{"formula": "ZrFeCo4", "sg": "F-43m", "xc": "EAM (force field)", "energy relative to the composition-weighted average of ZrCo5 and ZrFe5 in their F-43m forms [meV per atom]": -42.23, "Poisson's ratio (Voigt–Reuss–Hill average)": 0.335, "longitudinal wave velocity of the polycrystalline aggregate [km s⁻¹]": 5.865, "polycrystalline transverse sound velocity [km s⁻¹]": 2.920, "elastic Debye temperature θD [K]": 419.8}